Computed values

Task: estimate the r2SCAN+rVV10 result for the etch step (*O)2SiF2 + FNO(g) → (*O)SiF3 + *ONO (FNO breaking the Si-O back bond; once the site has reacted with 1 HF) on α-cristobalite SiO₂(101) with a surface fluorine density of 4.9 nm⁻² (computational cell spanning 1.63 nm² in the surface plane) (remark: charges from the smooth valence density).
Answer: overall Bader (AIM) charge on the atoms of gas-phase origin with the products adsorbed on the surface -0.47 e

Task: estimate the r2SCAN meta-GGA result for wurtzite AlN with La on 25% of the cation sites, with the dopants filling adjacent basal planes in turn (stress-free, Al36La12N48 cell) (remark: not checked against measurements).
Answer: a-axis length 3.269 angstrom and c-axis lattice parameter 5.481 angstrom

Task: estimate the HISS result for an Au interstitial defect (Auᵢ) in sapphire (Al₂O₃) (net magnetization 1 μB (q = 0), 0 μB (q = -1)) (remark: one charge is never the lowest (negative U); one vibration describes it poorly; such values missed their lab check).
Answer: HR factor, q = 0, starting at the q = -1 geometry 66, energy of the effective phonon mode at charge 0, 1D configuration coordinate for the 0/-1 transition 24 meV, HR factor, q = -1, starting at the q = 0 geometry 38, energy of the effective phonon mode at charge -1, 1D configuration coordinate for the 0/-1 transition 36 meV, spectral width of the emission at T = 0 K (e⁻ capture, initial q = 0) 0.52 eV and 0 K emission peak width (FWHM) for capture of a VBM hole by the -1 charge state 0.59 eV

Task: estimate the rev-vdW-DF2 result for the band of the bend of GeH bonded to three Ge (16 modes per cell) on hydrogen-terminated germanium (100)-(2×1) with one hydrogen atom at each end of every dimer (cell covering 1.3 square nanometres) (remark: not checked against measurements).
Answer: IR intensity per cell with the field normal to the surface 1.5 km/mol

Task: estimate the transition-state theory on r2SCAN+rVV10 result for the reaction Mo(NtBu)2(NMe2)2 → Mo(NtBu)(NMe2)2* + NtBu* (Mo(NtBu)2(NMe2)2 = bis(tert-butylimido)bis(dimethylamido)molybdenum) at a full inhibitor layer of butylphosphonic acid (bound by BuPO3H2 → PC4H10O3* + ½ H2; 5.9 per nm²) on bare molybdenum(110) (1.54 nm² periodic slab, gas held at 10 Pa) (remark: not checked against measurements; a structure isn't fully relaxed; a surface atom is drawn up, over an unknown barrier; from a constrained structure, not a true saddle; its electronic state is in doubt; the final products' energy is unknown; with estimated vibrations).
Answer: log₁₀ of the net reaction rate per surface site (s⁻¹) at 150 °C, side reactions ignored -92.4, log₁₀ of the net reaction rate per surface site (s⁻¹) at 250 °C, side reactions ignored -76.0 and log₁₀ of the net reaction rate per surface site (s⁻¹) at 350 °C, side reactions ignored -64.8

Task: estimate the r2SCAN-D4//PBE0-D3(BJ) result for the gas-phase reaction Pt(MeCp)Me3 + NH3 → Pt(MeCp)Me2(NH2) + CH4 (remark: not checked against measurements).
Answer: ΔrH(298 K) 11.6 kJ/mol

Task: estimate the PBE0-D3(BJ)//ωB97X-D3(BJ) result for the gas-phase dissociative ionization e⁻ + TeH(NEtMe) → Te(NEtMe) + H⁺ + 2 e⁻ (remark: not checked against measurements).
Answer: minimum energy thermochemically required for the reaction at 0 K 16.05 eV

Q: What does ωB97M-V//ωB97X-D3(BJ) give for the gas-phase dissociation RhCp(CO)(PF3)⁺ → RhCp(CO) + PF3⁺ (remark: not checked against measurements; a ground state's spin is unsure)?
A: The E_diss at 0 K is 6.33 eV.

Q: What does transition-state theory on ωB97M-V//r2SCAN+rVV10 give for the reaction OH* + BuSH → SBu* + H2O (BuSH = butanethiol) on hydroxylated m-ZrO₂(1̄11), bridging OH coverage 4.5 nm⁻² (1.33 nm² periodic slab, gas held at 10 Pa) (remark: r2SCAN+rVV10 missed its lab check on sticking probabilities; includes a rearrangement of the surface; no saddle was found)?
A: The log₁₀ of the net reaction rate per surface site (s⁻¹) at 150 °C, side reactions ignored is 4.0, the log₁₀ of the net reaction rate per surface site (s⁻¹) at 250 °C, side reactions ignored is 3.8, the log₁₀ of the net reaction rate per surface site (s⁻¹) at 350 °C, side reactions ignored is 3.6 and the log₁₀ of the net reaction rate per surface site (s⁻¹) at 450 °C, side reactions ignored is 3.5.

Task: estimate the r2SCAN+rVV10//rev-vdW-DF2 result for the reaction Ta((CH3)3CNH)(NH3)* → Ta((CH3)3CNH)(NH2)* + H* on N-terminated ε-TaN(10-11) (remark: this method puts whole depositions too far uphill).
Answer: ΔE_r (each adsorbed species calculated separately) -1.48 eV

Task: estimate the r2SCAN meta-GGA result for β-Ga2O3 (C2/m) with Si on 4.17% of the Ga sites (1.6×10²¹ cm⁻³) (periodic array of neutral dopants, site beside 4 O, at the undoped r2SCAN lattice, site symmetry m, no spin-orbit coupling) (remark: not checked against measurements).
Answer: root-mean-square matrix element for electron scattering by dopants, multiplied by the cell volume, at wavevector transfer 0.67 Å⁻¹ and 1.21 eV from the band edge 34 eV Å³

Q: What does a collision-limit estimate on ωB97M-V//PBE0-D3(BJ) give for the gas-phase reaction ReO3Me → ReO3 + Me (remark: not checked against measurements)?
A: The log10 of the upper limit to the high-pressure-limit rate constant (s⁻¹) at 200 °C is -18.0, the log10 of the upper limit to the high-pressure-limit rate constant (s⁻¹) at 300 °C is -11.7 and the log10 of the upper limit to the high-pressure-limit rate constant (s⁻¹) at 400 °C is -7.2.

Task: estimate the PBE0-D3(BJ)//ωB97X-D3(BJ) result for the dissociative attachment process e + RhBr₂ → Br⁻ + RhBr in the gas phase (remark: not checked against measurements).
Answer: minimum energy thermochemically required for the reaction at 0 K -0.59 eV

Task: estimate the ωB97X-D3(BJ) result for gaseous TaH3Cp2.
Answer: dipole moment 2.84 D

Q: What does LAK give for O interstitial in an amorphous HfO₂ stack between TaN(001) electrodes with 4.8 nm⁻² excess O (d = 2.2 Å from the electrode's outermost plane, interface 1, 8.0×10¹³ cm^-2) (remark: one site in one model; not checked against measurements)?
A: The formation energy with E_F at the electrode Fermi level, relative to O₂ molecules is -3.38 eV.

Q: What does r2SCAN+rVV10 give for a shorted capacitor of polar (Pca21) Hf0.5Zr0.5O2 (001) between Ti-ended TiN(111) electrodes (6 cation planes thick, ordered alloy, rock-salt TiN strained to fit the film, abrupt single-domain model, polarization counted from cubic fluorite, at the interface that the polarization points toward) (remark: not checked against measurements; the film became distorted at an interface; the film reconstructed here)?
A: The areal number density of film Zr to electrode Ti contacts is 12.6 per nm², the shortest Zr(film)–Ti(electrode) distance is 2.87 angstrom and the average Zr(film)–Ti(electrode) contact distance is 3.31 angstrom.